At the PET-OMat-S (machine-learned potential) level, the (100) surface plane of NbWMo4 in Cmm2 (9.5 Å film) shows a specific surface energy of 3.18 J/m2. According to HSE06, Pt on the Ni site (next to 12 Ni) in CrNi3 in P4/mmm (1 in 27) has a substitutional energy of -0.61 eV. At the PBEsol level, In on the Pd site in LaPd2Al3 in P6/mmm (1 in 12) shows a DOS within ~0.4 eV of EF of 0.440 states/eV per atom. According to PET-OMat-S+D3(BJ) (machine-learned potential), a neutral Ga vacancy (site 1 of 2) in Zn3Ga2Ge3N8 in P-4 (32-atom cell, from the pure elements) has an energy of formation of 7.28 eV. At the r2SCAN+SOC level, the (10-10) surface plane of TaWGe in P-62m (12.2 Å film) shows a DOS within ~0.2 eV of EF of 0.498 states/eV per atom. At the r2SCAN level, Ba8SnGe3P8 in P1 shows an electron effective mass m* of 0.57 mₑ. At the r2SCAN+SOC level, Bi on the Sb site in Mg2RhNiSb2 in C2/c (1 in 8) shows a substitutional energy of 0.76 eV. According to HSE06, a free-standing 2D crystal of SnGeSe3 in P21/c (1 layer) has a conduction band minimum below the vacuum level of 3.58 eV. At the r2SCAN level, the (101) surface of CaTaIr in P4/nmm (3.7 Å film) shows a DOS within ~0.2 eV of EF of 1.182 states/eV per atom. At the r2SCAN level, the (001) surface plane of IrPTe in Pbca (12.2 Å film) shows an ionization potential of 5.09 eV. At the r2SCAN level, Ca2Ga2O5 in Ima2 shows an electron effective mass m* of 0.33 mₑ. According to HSE06, the (110) surface plane of Sc5AuCu4 in P4/mmm (9.2 Å film) (remark: doubtful: it includes the strain energy of another functional's geometry) has a specific surface energy of 1.31 J/m2. At the B1WC level, the neutral Cd vacancy (next to 4 Te) in Cd6STe5 in C222 (24-atom cell) (remark: doubtful) shows a calculated largest spacing between adjacent energy levels near the Fermi level of 0.845 eV, a total magnetization of the cell of 2 μB and a largest atomic spin magnetic moment of 0.308 μB. At the HSE06 level, the (110) surface of Fr2NiCl6 in Fm-3m (14.5 Å film) shows a ⟨dNN⟩ of 2.541 Å, a film thickness (nucleus to nucleus) of 14.13 Å and a minimum distance between any two atoms of 2.207 Å. According to M08-HX, Hg4ZnSe2Te3 in Cm has a calculated largest spacing between adjacent energy levels near the Fermi level of 2.302 eV and a calculated highest occupied to lowest unoccupied eigenvalue gap of 2.302 eV. According to HISS, the (100) surface of Ca6GaAl in I4/mmm (13.1 Å film) (remark: doubtful: it includes the strain energy of another functional's geometry) has a specific surface energy of 0.56 J/m2.